First-principles data

Calculations on the reaction C2H5* → C2H5(g) (desorption of a radical) at a surface In atom at the trench's edge on otherwise adsorbate-free β2(2×4) InAs(001) (nothing adsorbed on one neighboring As, simulation cell of 2.96 nm²) with r²SCAN+rVV10 yield a C–In bond length before bond breaking of 2.18 Å.